When tetragonal CaSSeSn (I-4m2) is calculated with vdW-DF2, the volume is 27.8 A^3/atom.
We ran rev-vdW-DF2 on Sn substituting for Ti (site 1 of 2) in HfTi2NbN4 (P4mm) (1 in 8) (remark: doubtful: it includes the strain energy of another functional's geometry) and found that its ΔE_sub is 7.44 eV.
When a (11-20)-oriented trigonal C3HfNbV surface (P3m1) (4.7 Å thick film) is calculated with DFT (PBEsol), the E_surf is 3.58 J/m².
We ran rev-vdW-DF2 on a (11-20)-oriented rhombohedral Br2CaHg surface (R-3m) (6.2 Å thick film) and found that its theoretical E_g is 2.70 eV.
We ran DFT-LDA on cubic BeOSe (P213) (remark: doubtful: it includes the strain energy of another functional's geometry) and found that its mixing energy relative to BeO2 and BeSe2 in the Pa-3 structure is 170.5 meV per atom.
When a vanadium dopant on a Si site in epsilon-FeSi (P213) (1-in-16 replacement) is calculated with PBEsol+DMFT, the largest paramagnetic-state d-shell local moment at long times is 0.593 Bohr magnetons and the largest instantaneous d-shell magnetic moment is 1.811 Bohr magnetons.
We ran r2SCAN meta-GGA on an O_i× center in monoclinic BaBr2H2O7 (C2/c) (cell size N_atoms = 24) and found that its maximum host-atom displacement Δr_max is 0.824 Å.
We ran r²SCAN+rVV10 on a Mg_As center in orthorhombic AsCu3S4 (Pmn21) (doped with 25% magnesium) and found that its theoretical HOMO-LUMO gap is 0.000 eV.
We ran DFT (PBEsol) on a V_Pt× center in cubic Cu4MgPt (F-43m) (24-atom supercell, referenced to the pure elements) and found that its E_form is 2.27 eV.
We ran mBEEF on a K_Ba center in tetragonal Ba3Mg4Zn4 (I-42m) (1-in-9 replacement) and found that its DOS within ~0.4 eV of E_F is 0.773 states/eV per atom.
We ran r2SCAN meta-GGA on a Na_Si center in Mn5Si3-type Si3Y5 (1-in-12 replacement) and found that its lattice constant a is 8.511 Å, its unit-cell edge length c is 6.393 Å, its average distance from the dopant site to its 11 nearest neighbors is 3.300 Å and its change in cell volume per atom is 1.618 %.
We ran DFT (PBEsol) on a (110)-oriented tetragonal CuInMgTi surface (P4mm) (6.4 Å thick film) and found that its E_surf is 1.22 J/m².